Simulation summary

SiO2 on Si0.75Ge0.25(110) biaxially strained to the Si lattice constant, O atom (bonded to 2 Si at 1.62 to 1.69 Å with an angle of 126°; 3.2 Å from the defect's centre; 0.9 Å into the amorphous SiO2 from the interface) at a Si dangling bond (backed by two Si and one Ge) (charge -1; 0.6 Å into the Si0.75Ge0.25 from the interface) in a stack by HSE06 ΔSCF (remark: atoms' shifts narrowly missed their lab check; one small model of the interface) -> core-level O 1s binding-energy shift (relative to the mean line inside the amorphous SiO2 without the defect) -1.63 eV
HZO in Pc, #7, polar orthorhombic phase, Hf and Zr in alternate (001) planes, atom: O with 2 Zr at 2.04 to 2.16 Å and 1 Hf at 2.13 Å by r²SCAN ΔSCF (remark: such values missed their lab check) -> core-level O 1s binding-energy shift (relative to the mean over O's sites in the perfect crystal) -0.22 eV
amorphous SiO2 with a surface Si-CH3 density of 4.1 nm⁻², O atom (in O2; bonded to O, and to C of the surface) of reacted O3 (split into CH3O (with CH3 from the slab, with no bond to the surface) and O2 (on C and Si)), adsorption density 0.69 nm⁻² by PBEsol ΔSCF on r²SCAN+rVV10 geometries (remark: not checked against measurements; one small patch, and a learned potential made the glass; other products may be lower; less sure, as electrons probably drifted into a level that the hole pulls down) -> core-level O 1s binding-energy shift (relative to O bonded to 2 O in gaseous O3) -8.56 eV
non-crystalline InGaZnO4 formed by cooling at 270 kelvin per picosecond, O atom (neighbours Ga at 1.83 Å (which has 4 O), Zn at 2.07 Å (4 O), Zn at 2.07 Å (3 O), In at 2.14 Å (6 O); 3.06 Å from the defect) at an O vacancy (charge +2; the missing O was bonded to 1 In, 1 Ga and 1 Zn; nearest metals Zn at 2.1 Å, In at 2.5 Å, Ga at 3.0 Å, Ga at 3.1 Å and Ga at 3.5 Å) by HSE06 ΔSCF on r²SCAN geometries (remark: not checked against measurements; a learned potential made the glass; without the cell's charged background, about 0.2 eV higher per unit of positive charge) -> core-level O 1s binding-energy shift (relative to its element's mean in the defect-free film) 0.55 eV